First-principles data

Ba2CdP2 (No. 36) by r2SCAN+rVV10 => formation energy from the elements -1.09 eV/atom
CuLaMnNi3 (No. 194) by r2SCAN meta-GGA => formation energy from the elements -0.20 eV/atom
NiPdBi2 (P-3m1) by r2SCAN meta-GGA => formation energy from the elements -0.13 eV/atom
ZrH (Pnma) by r2SCAN meta-GGA => formation energy from the elements -0.36 eV/atom
AlCuTm (No. 63) by r2SCAN meta-GGA => formation energy from the elements -0.44 eV/atom
BaMn2O6Pb (No. 194) by r2SCAN meta-GGA => formation energy from the elements -2.16 eV/atom
Fe8Mo2Nb2Y (No. 191) by r2SCAN meta-GGA => formation energy from the elements 0.02 eV/atom
tetragonal BaTiO3 (P4mm) by r2SCAN meta-GGA => formation energy from the elements -3.42 eV/atom; vs measured: formation enthalpy = -394.8 kcal/mol
Li4O5Sb (No. 2) by GGA-PBE => formation energy from the elements -1.68 eV/atom
Cs2Mo2O8Pb (No. 164) by r2SCAN meta-GGA => formation energy from the elements -2.08 eV/atom
HfIKO6 (No. 149) by r2SCAN meta-GGA => formation energy from the elements -1.76 eV/atom
BiAsPoO2 (P21/c) by r2SCAN+rVV10 => formation energy from the elements -0.82 eV/atom
CeFeSi (No. 129) by r2SCAN meta-GGA => formation energy from the elements -0.47 eV/atom
Y3In (P63/mmc) by r2SCAN meta-GGA => formation energy from the elements -0.35 eV/atom
EuCO3 (Pnma) by r2SCAN meta-GGA => formation energy from the elements -2.39 eV/atom
EuKLi2Te4 (No. 107) by r2SCAN+rVV10 => formation energy from the elements -1.21 eV/atom